Simulation summary

formula; space group; case; method; remark; result
YBa2O3F; P4/nmm, no. 129; electrons in the conduction band; HSE06 + SOC; -; "S at carrier concentration 1e+18 cm⁻³ and T = 600 K -547 uV/K; S at carrier concentration 1e+19 cm⁻³ and T = 600 K -350 uV/K; S at carrier concentration 1e+20 cm⁻³ and T = 600 K -159 uV/K; S at carrier concentration 1e+21 cm⁻³ and T = 600 K -42 uV/K"
LiNa2K3TeO6; Cc, no. 9; electrons in the conduction band; HSE06 + SOC; -; "S at carrier concentration 1e+18 cm⁻³ and T = 600 K -482 uV/K; S at carrier concentration 1e+19 cm⁻³ and T = 600 K -286 uV/K; S at carrier concentration 1e+20 cm⁻³ and T = 600 K -116 uV/K"
Al2GeS; I-42d, no. 122; electrons in the conduction band; r2SCAN + SOC; -; "S at carrier concentration 1e+18 cm⁻³ and T = 600 K -528 uV/K; S at carrier concentration 1e+19 cm⁻³ and T = 600 K -332 uV/K; S at carrier concentration 1e+20 cm⁻³ and T = 600 K -159 uV/K; S at carrier concentration 1e+21 cm⁻³ and T = 600 K -53 uV/K"
KSeO2F; P21/m; holes; HSE06 + SOC; -; "S at carrier concentration 1e+18 cm⁻³ and T = 600 K 773 uV/K; S at carrier concentration 1e+19 cm⁻³ and T = 600 K 574 uV/K; S at carrier concentration 1e+20 cm⁻³ and T = 600 K 376 uV/K; S at carrier concentration 1e+21 cm⁻³ and T = 600 K 184 uV/K"
Ag2InF5; Cmcm; electrons; HSE06 + SOC; -; "S at carrier concentration 1e+18 cm⁻³ and T = 600 K -504 uV/K; S at carrier concentration 1e+19 cm⁻³ and T = 600 K -308 uV/K; S at carrier concentration 1e+20 cm⁻³ and T = 600 K -132 uV/K"
SrBa2TeO6; R-3, no. 148; electrons in the conduction band; r2SCAN + SOC; -; "S at carrier concentration 1e+18 cm⁻³ and T = 600 K -492 uV/K; S at carrier concentration 1e+19 cm⁻³ and T = 600 K -296 uV/K; S at carrier concentration 1e+20 cm⁻³ and T = 600 K -125 uV/K; S at carrier concentration 1e+21 cm⁻³ and T = 600 K -71 uV/K"
SnCuSm; P6_3mc, no. 186; hole-type charge carriers; r2SCAN + SOC; The undoped crystal's own electrons and holes change the coefficient by 10 μV/K or more up to 10²⁰ per cm³ at 300 K, up to 10²⁰ at 600 K and up to 10²¹ at 900 K, and the second set's often at heavier doping and lower temperature too. Those values, of which some even have their sign reversed, hang on the overlap, and on giving electrons and holes the same relaxation time. r2SCAN can close a real gap. In the DFT code and without spin-orbit coupling, HSE06 gives these bands no gap; "S at carrier concentration 1e+18 cm⁻³ and T = 600 K -28 uV/K; S at carrier concentration 1e+19 cm⁻³ and T = 600 K -28 uV/K; S at carrier concentration 1e+20 cm⁻³ and T = 600 K -26 uV/K; S at carrier concentration 1e+21 cm⁻³ and T = 600 K 14 uV/K"
PbCs2O3; Cmcm, no. 63; electrons in the conduction band; r2SCAN + SOC; -; "S at carrier concentration 1e+18 cm⁻³ and T = 600 K -505 uV/K; S at carrier concentration 1e+19 cm⁻³ and T = 600 K -310 uV/K; S at carrier concentration 1e+20 cm⁻³ and T = 600 K -135 uV/K; S at carrier concentration 1e+21 cm⁻³ and T = 600 K -43 uV/K"
CaCd2Sb2; P-3m1; holes; HSE06 + SOC; -; "S at carrier concentration 1e+18 cm⁻³ and T = 600 K 459 uV/K; S at carrier concentration 1e+19 cm⁻³ and T = 600 K 292 uV/K; S at carrier concentration 1e+20 cm⁻³ and T = 600 K 136 uV/K"
K2Se2O7; C2/c, no. 15; hole-type charge carriers; HSE06 + SOC; The holes are so heavy that they may hop rather than move in bands, which the calculation assumes; "S at carrier concentration 1e+18 cm⁻³ and T = 600 K 842 uV/K; S at carrier concentration 1e+19 cm⁻³ and T = 600 K 643 uV/K; S at carrier concentration 1e+20 cm⁻³ and T = 600 K 445 uV/K; S at carrier concentration 1e+21 cm⁻³ and T = 600 K 247 uV/K"
SrTeO3·H2O; P2_1/c, no. 14; electrons in the conduction band; HSE06 + SOC; -; "S at carrier concentration 1e+18 cm⁻³ and T = 600 K -683 uV/K; S at carrier concentration 1e+19 cm⁻³ and T = 600 K -485 uV/K; S at carrier concentration 1e+20 cm⁻³ and T = 600 K -290 uV/K; S at carrier concentration 1e+21 cm⁻³ and T = 600 K -116 uV/K"
silicon diphosphate; P2_1/c, no. 14; electrons in the conduction band; r2SCAN + SOC; -; "S at carrier concentration 1e+18 cm⁻³ and T = 600 K -495 uV/K; S at carrier concentration 1e+19 cm⁻³ and T = 600 K -299 uV/K; S at carrier concentration 1e+20 cm⁻³ and T = 600 K -125 uV/K"
C14H8Ag2N8; P-1, no. 2; hole-type charge carriers; HSE06 + SOC; -; "S at carrier concentration 1e+18 cm⁻³ and T = 600 K 766 uV/K; S at carrier concentration 1e+19 cm⁻³ and T = 600 K 567 uV/K; S at carrier concentration 1e+20 cm⁻³ and T = 600 K 369 uV/K; S at carrier concentration 1e+21 cm⁻³ and T = 600 K 168 uV/K"
Cu2HgSnS4; I-42m; electrons; r2SCAN + SOC; The undoped crystal's own electrons and holes change the coefficient by 10 μV/K or more up to 10¹⁸ per cm³ at 300 K, up to 10¹⁹ at 600 K and up to 10¹⁹ at 900 K, and the second set's often at heavier doping and lower temperature too. Those values hang on the gap, and on giving electrons and holes the same relaxation time. r2SCAN usually makes a gap too narrow. HSE06 gives these bands a gap of 0.70 eV; "S at carrier concentration 1e+18 cm⁻³ and T = 600 K -56 uV/K; S at carrier concentration 1e+19 cm⁻³ and T = 600 K -83 uV/K; S at carrier concentration 1e+20 cm⁻³ and T = 600 K -64 uV/K"
reidite (zirconium(IV) silicate); -; electrons in the conduction band; r2SCAN + SOC; The electrons are so heavy that they may hop rather than move in bands, which the calculation assumes; "S at carrier concentration 1e+18 cm⁻³ and T = 600 K -857 uV/K; S at carrier concentration 1e+19 cm⁻³ and T = 600 K -658 uV/K; S at carrier concentration 1e+20 cm⁻³ and T = 600 K -460 uV/K; S at carrier concentration 1e+21 cm⁻³ and T = 600 K -262 uV/K"
barium magnesium tetrafluoride; Cmcm, no. 63; electrons in the conduction band; r2SCAN + SOC; -; "S at carrier concentration 1e+18 cm⁻³ and T = 600 K -498 uV/K; S at carrier concentration 1e+19 cm⁻³ and T = 600 K -302 uV/K; S at carrier concentration 1e+20 cm⁻³ and T = 600 K -127 uV/K"
In5AgSe4S4; P-42m, no. 111; electrons in the conduction band; r2SCAN + SOC; The undoped crystal's own electrons and holes change the coefficient by 10 μV/K or more up to 10¹⁸ per cm³ at 900 K, and the second set's often at heavier doping and lower temperature too. Those values hang on the gap, and on giving electrons and holes the same relaxation time. r2SCAN usually makes a gap too narrow. HSE06 gives these bands a gap of 1.21 eV; "S at carrier concentration 1e+18 cm⁻³ and T = 600 K -357 uV/K; S at carrier concentration 1e+19 cm⁻³ and T = 600 K -176 uV/K; S at carrier concentration 1e+20 cm⁻³ and T = 600 K -58 uV/K"
Ba6ZrS8; Fm-3m; holes; HSE06 + SOC; -; "S at carrier concentration 1e+18 cm⁻³ and T = 600 K 753 uV/K; S at carrier concentration 1e+19 cm⁻³ and T = 600 K 555 uV/K; S at carrier concentration 1e+20 cm⁻³ and T = 600 K 358 uV/K; S at carrier concentration 1e+21 cm⁻³ and T = 600 K 168 uV/K"
CuCaN; P4_2/mmc, no. 131; electrons in the conduction band; HSE06 + SOC; -; "S at carrier concentration 1e+18 cm⁻³ and T = 600 K -623 uV/K; S at carrier concentration 1e+19 cm⁻³ and T = 600 K -425 uV/K; S at carrier concentration 1e+20 cm⁻³ and T = 600 K -230 uV/K; S at carrier concentration 1e+21 cm⁻³ and T = 600 K -60 uV/K"
Ga2AuCuS4; I-4, no. 82; hole-type charge carriers; r2SCAN + SOC; The undoped crystal's own electrons and holes change the coefficient by 10 μV/K or more up to 10¹⁹ per cm³ at 900 K, and the second set's often at heavier doping and lower temperature too. Those values hang on the gap, and on giving electrons and holes the same relaxation time. r2SCAN usually makes a gap too narrow. HSE06 gives these bands a gap of 1.59 eV; "S at carrier concentration 1e+18 cm⁻³ and T = 600 K 681 uV/K; S at carrier concentration 1e+19 cm⁻³ and T = 600 K 486 uV/K; S at carrier concentration 1e+20 cm⁻³ and T = 600 K 297 uV/K; S at carrier concentration 1e+21 cm⁻³ and T = 600 K 142 uV/K"
C18H12N6O4Zn; C2, no. 5; electrons in the conduction band; r2SCAN + SOC; The electrons are so heavy that they may hop rather than move in bands, which the calculation assumes; "S at carrier concentration 1e+18 cm⁻³ and T = 600 K -746 uV/K; S at carrier concentration 1e+19 cm⁻³ and T = 600 K -548 uV/K; S at carrier concentration 1e+20 cm⁻³ and T = 600 K -349 uV/K; S at carrier concentration 1e+21 cm⁻³ and T = 600 K -147 uV/K"
Sr4(CN2)N2; Pnma; electrons; HSE06 + SOC; -; "S at carrier concentration 1e+18 cm⁻³ and T = 600 K -484 uV/K; S at carrier concentration 1e+19 cm⁻³ and T = 600 K -289 uV/K; S at carrier concentration 1e+20 cm⁻³ and T = 600 K -117 uV/K"
TaAs2; C2/m; holes; r2SCAN + SOC; The undoped crystal's own electrons and holes change the coefficient by 10 μV/K or more up to 10²⁰ per cm³ at 300 K, up to 10²⁰ at 600 K and up to 10²¹ at 900 K, and the second set's often at heavier doping and lower temperature too. Those values, of which some even have their sign reversed, hang on the overlap, and on giving electrons and holes the same relaxation time. r2SCAN can close a real gap. HSE06 gives these bands no gap; "S at carrier concentration 1e+18 cm⁻³ and T = 600 K -15 uV/K; S at carrier concentration 1e+19 cm⁻³ and T = 600 K -13 uV/K; S at carrier concentration 1e+20 cm⁻³ and T = 600 K 7 uV/K; S at carrier concentration 1e+21 cm⁻³ and T = 600 K 56 uV/K"
barium cerium oxide; Imma, no. 74; hole-type charge carriers; HSE06 + SOC; -; "S at carrier concentration 1e+18 cm⁻³ and T = 600 K 704 uV/K; S at carrier concentration 1e+19 cm⁻³ and T = 600 K 507 uV/K; S at carrier concentration 1e+20 cm⁻³ and T = 600 K 318 uV/K; S at carrier concentration 1e+21 cm⁻³ and T = 600 K 167 uV/K"
ScTl3F6; Fm-3m, no. 225; hole-type charge carriers; r2SCAN + SOC; -; "S at carrier concentration 1e+18 cm⁻³ and T = 600 K 743 uV/K; S at carrier concentration 1e+19 cm⁻³ and T = 600 K 544 uV/K; S at carrier concentration 1e+20 cm⁻³ and T = 600 K 347 uV/K; S at carrier concentration 1e+21 cm⁻³ and T = 600 K 157 uV/K"
Cu2MgSe2; R-3m; electrons; r2SCAN + SOC; The undoped crystal's own electrons and holes change the coefficient by 10 μV/K or more up to 10¹⁸ per cm³ at 900 K, and the second set's often at heavier doping and lower temperature too. Those values hang on the gap, and on giving electrons and holes the same relaxation time. r2SCAN usually makes a gap too narrow. HSE06 gives these bands a gap of 1.27 eV; "S at carrier concentration 1e+18 cm⁻³ and T = 600 K -295 uV/K; S at carrier concentration 1e+19 cm⁻³ and T = 600 K -127 uV/K"
double half-Heusler InNi2Ti2Sb; -; electrons in the conduction band; HSE06 + SOC; -; "S at carrier concentration 1e+18 cm⁻³ and T = 600 K -417 uV/K; S at carrier concentration 1e+19 cm⁻³ and T = 600 K -441 uV/K; S at carrier concentration 1e+20 cm⁻³ and T = 600 K -252 uV/K; S at carrier concentration 1e+21 cm⁻³ and T = 600 K -88 uV/K"
ZrPdSr2O6; P2_1/c, no. 14; hole-type charge carriers; HSE06 + SOC; -; "S at carrier concentration 1e+18 cm⁻³ and T = 600 K 835 uV/K; S at carrier concentration 1e+19 cm⁻³ and T = 600 K 637 uV/K; S at carrier concentration 1e+20 cm⁻³ and T = 600 K 439 uV/K; S at carrier concentration 1e+21 cm⁻³ and T = 600 K 244 uV/K"
half-Heusler NiTmSb; -; hole-type charge carriers; HSE06 hybrid DFT; -; "S at carrier concentration 1e+18 cm⁻³ and T = 600 K 197 uV/K; S at carrier concentration 1e+19 cm⁻³ and T = 600 K 315 uV/K; S at carrier concentration 1e+20 cm⁻³ and T = 600 K 153 uV/K; S at carrier concentration 1e+21 cm⁻³ and T = 600 K 45 uV/K"
ordered Ga0.8Al0.2Sb; R3m, no. 160; electrons in the conduction band; HSE06 + SOC; -; "S at carrier concentration 1e+18 cm⁻³ and T = 600 K -408 uV/K; S at carrier concentration 1e+19 cm⁻³ and T = 600 K -265 uV/K; S at carrier concentration 1e+20 cm⁻³ and T = 600 K -141 uV/K"
Li5GaS4; P21/m; holes; r2SCAN + SOC; -; "S at carrier concentration 1e+18 cm⁻³ and T = 600 K 621 uV/K; S at carrier concentration 1e+19 cm⁻³ and T = 600 K 423 uV/K; S at carrier concentration 1e+20 cm⁻³ and T = 600 K 232 uV/K; S at carrier concentration 1e+21 cm⁻³ and T = 600 K 98 uV/K"
Fe2P-type Pt2Ge; -; electrons in the conduction band; r2SCAN + SOC; The undoped crystal's own electrons and holes change the coefficient by 10 μV/K or more up to 10²¹ per cm³ at 300 K, up to 10²¹ at 600 K and up to 10²¹ at 900 K, and the second set's often at heavier doping and lower temperature too. Those values, of which some even have their sign reversed, hang on the overlap, and on giving electrons and holes the same relaxation time. HSE06 gives these bands no gap; "S at carrier concentration 1e+18 cm⁻³ and T = 600 K 6 uV/K; S at carrier concentration 1e+19 cm⁻³ and T = 600 K 6 uV/K; S at carrier concentration 1e+20 cm⁻³ and T = 600 K 6 uV/K; S at carrier concentration 1e+21 cm⁻³ and T = 600 K 6 uV/K"